| Compound | Space group | Theory | Result |
|---|---|---|---|
| BaZn₂As₂ | Fddd, orthorhombic | r2SCAN+rVV10 | a-axis hole mass m_h,a 0.31 mₑ; m_h* along b 0.39 mₑ; c-axis hole effective mass 1.8 mₑ |
| Cu₂TiGa | Fm3̄m, cubic | r2SCAN | g(E_F) 0.39 per eV per atom |
| RbNaZn2Br6 | C2/c | r2SCAN+rVV10 | average volume per atom 35 Å³/atom |
| GdCuOSe | P4/nmm, tetragonal | r2SCAN | modulus of rigidity 39.0 GPa; modulus of elasticity 102 GPa; Poisson's ratio 0.31; density 7.85 g/cm^3; bulk modulus under hydrostatic loading 87.0 GPa; universal anisotropy index (5G_V/G_R + K_V/K_R − 6) 0.69 |